{"compound": "BaCaNi", "space_group": "#11", "system": "+2% axial strain along [100] at fixed cross-section", "method": "r²SCAN+rVV10", "calculated band gap [eV]": 0.00}